Computed values

Q: What does r²SCAN+rVV10 give for Pb₂ZnSSe₂ (Cmc2₁) (remark: doubtful: it includes the strain energy of another functional's geometry)?
A: The E_f is -0.7 eV/atom.

Q: What does r²SCAN+rVV10 give for Ge₃Si₆C₅ (R3m)?
A: The E_f is 0.6 eV/atom.

Task: estimate the PET-OMat-S (machine-learned potential) result for Nb₂WMo (P4/mmm).
Answer: E_f -0.1 eV/atom

Q: What does PBEsol give for RuAl5Cu2 (P-6m2)?
A: The E_f is 0.1 eV/atom.

Q: What does r2SCAN give for Ga₃PAsSb (P3m1) (P3m1 configuration, 25% heteroatomic pairs)?
A: The E_f is -0.3 eV/atom.

Task: estimate the MACE-MPA-0 (machine-learned potential) result for Cu3CdSn2O6 (P4mm) (remark: doubtful: it includes the strain energy of another functional's geometry).
Answer: E_f -0.8 eV/atom

Task: estimate the PET-OMAD-S (machine-learned potential) result for Al₄Nb₃C₆ (R3̄m).
Answer: E_f -0.3 eV/atom

Task: estimate the r2SCAN result for TaNbCN (C2).
Answer: E_f -1.0 eV/atom